Calculated properties

rhombohedral GeSb₂Se₂Te₂ in R3m, 2D form, 1 layer thick by MACE-MPA-0 (machine-learned potential) (remark: doubtful: it includes the strain energy of another functional's geometry) → ΔEf -0.18 eV/atom
WNi in P4/mmm by GGA-PBEsol → ΔEf 0.06 eV/atom
monoclinic Hf₂ZrS₆ in C2/m by PBE+D3(BJ) → ΔEf -1.68 eV/atom
monoclinic NbWGe₂Si₂ in C2/m by r2SCAN meta-GGA → ΔEf -0.21 eV/atom